First-principles data

formula, space group, method, Debye temperature (elastic) [K]
MgLu2TiO6, #148, PBEsol, 466.4
La3Pd3Ge, Imm2, PBEsol, 178.2
GaSiSn2Bi2, Pm, r²SCAN, 123.7
ZrPt4HgAu3, #42, MACE-MPA-0 (machine-learned potential), 199.8